With r2SCAN+rVV10, we obtain for a single Cr adatom at an A step (with a square microfacet) of Ag(111) a first-neighbor distance to Ag at the foot of the step of 2.74 Å, a qB at the foot of the step of 0.56 e and a magnitude of the Hirshfeld spin moment at the step's foot of 4.56 Bohr magnetons.

Calculations on the band of the wag of NH2 bonded to Hf and Si (the 4th highest in wavenumber of 4 such; one mode per cell) at the reacting site after the step N-H* + HfBr4 → N-HfBr3* + HBr on β-Si3N4(0001) with NH2 and NH coverages of 6.0 and 6.0 nm⁻² (1.5 nm² cell) with r2SCAN+rVV10 (remark: the product may have lower forms; less sure, as it couples to atoms that were held) yield a fraction of the band's vibrational character from the assigned motion of 68 %.

Calculations on hydrogen incorporated on the carbon sublattice in 4H-carborundum (4H polytype, quasi-cubic (k) C site, charge -1, H relaxed off the site) with GGA-PBEsol (remark: from a small supercell, whose images affect the defect strongly; rough, as a distortion around the defect is nearly unstable) yield a longitudinal spring constant between hydrogen and its nearest silicon atom among the neighbors of its relaxed and initial positions of 6.7 eV/Å², a longitudinal force constant between H and the 2nd nearest of the Si atoms neighboring it or its starting site of 4.0 eV/Å², a H–Si stretching force constant for the 3rd nearest Si among the neighbors of H and of its initial site of 1.0 eV/Å², a longitudinal spring constant between hydrogen and its nearest carbon atom among the neighbors of its relaxed and initial positions of 2.1 eV/Å² and a radial force constant for the 4th shortest H–Si contact (counting Si atoms neighbouring H or its unrelaxed site) of 0.7 eV/Å².

Calculations on the reaction 3 AlH3(N(CH3)3)(g) + IrF6(g) → Ir(s) + 3 AlHF2(g) + 3 N(CH3)3(g) + 3 H2(g) with ωB97M(2) with measured sublimation enthalpies (remark: the same calculation in ωB97M-V missed its lab check) yield a ΔrH(298 K) of -13.44 eV.